DFT results

* Sb2Y3Al3N8 in Pm, monoclinic: PET-OMat-S+D3(BJ) (machine-learned potential) atomic volume 14.0 Å³/atom
* ordered NbAs0.25P0.75 in Cm, monoclinic, substitutional Sn impurity at the P site (site 2 of 3), under +1% of biaxial strain in the (001) plane ({101} on the underlying tetragonal axes), 1 in 9: LDA near-Fermi-level density of states (DOS, window half-width ≈ 0.4 eV) 0.342 states/eV per atom
* D022 NbAl3(100) surface in I4/mmm, tetragonal, 3.8 Å film: PBE near-Fermi-level density of states (DOS, window half-width ≈ 0.2 eV) 0.964 states/eV per atom
* ordered Al0.75Ga0.25As in P-43m, cubic, substitutional Zn impurity at the Ga site, 1 in 4: PET-MAD-S 1.6+D3(BJ) (machine-learned potential) substitutional energy 0.55 eV
* HfTaSe4, substitutional Cl impurity at the Se site (next to 1 Hf and 2 Ta) in a sheet, under -3% of biaxial strain in its plane, 6.25% Cl: RPBE work function φ 4.56 eV
* Co2C in Pnnm, orthorhombic: RPBE near-Fermi-level density of states (DOS, window half-width ≈ 0.2 eV) 0.803 states/eV per atom
* Cs2HF(11-20) surface in R-3m, rhombohedral, 4.3 Å film: SevenNet-0+D3(BJ) (machine-learned potential) E_surf 0.22 J/m2
* PtPd(110) surface in I4_1/amd, tetragonal, 5.6 Å film: PET-OMAD-S (machine-learned potential) E_surf 2.08 J/m2
* Mo4SeS3Te4, two-dimensional structure: LDA (remark: doubtful) valence band maximum below the vacuum level 6.05 eV
* CsVBr3(11-20) surface in P6_3/mmc, hexagonal, 7.5 Å film: SCAN (remark: not the ground state) electron affinity χ 2.13 eV
* ordered Hf0.5Zr0.5O2 in P2_1/m, monoclinic, substitutional Bi impurity at the Hf site, 1 in 4: PBE total magnetization of the cell 0.907 μB, maximum spin magnetic moment on a single atom 0.246 μB
* PtNi3(100) surface in C2/m, monoclinic, 8.5 Å film: EAM (force field) E_surf 2.25 J/m2
* ordered ZnS0.75Se0.25 in Cm, monoclinic: PET-OMAD-S (machine-learned potential) E_f -0.78 eV atom⁻¹
* Mg6SiGe2 in Immm, orthorhombic: PBE unit-cell parameter a 4.532 angstrom, b 6.393 angstrom, length of lattice vector c 13.57 angstrom, mass per unit volume 2.697 g/cm³, ⟨d_NN⟩ 2.763 angstrom, separation of the closest pair of atoms 2.757 angstrom
* YNiC2 in Amm2, orthorhombic: MACE-MPA-0 (machine-learned potential) atomic volume 12.4 Å³/atom
* CoPtAl2 in Pmc2_1, orthorhombic: LDA near-Fermi-level density of states (DOS, window half-width ≈ 0.2 eV) 0.576 states/eV per atom